DFT results

α-cristobalite SiO₂(101) surface with 4.9 single silanol groups per nm², band of the Ga-O stretch of O bonded to Ga and Hf (mixed with the bend of OH bonded to Hf; the lower in wavenumber of 2 such; 2 modes per cell) at the reacting site after the step Hf-O-H* + GaMe3 → Hf-O-GaMe2* + CH4 (earlier: HfCl4 binds at O-H and loses Cl as HCl, then H2O replaces the grafted group's Cl with OH, releasing HCl (three times)), cell area 1.6 nm²; DFT (PBEsol) (remark: the product may have lower forms); mean length of the stretching bonds: 1.926 Å